Simulation summary

We ran DFT (r2SCAN) on ordered Al₀.₅In₀.₅S [R3̄m, rhombohedral] and found that its bulk modulus B0 is 63 GPa.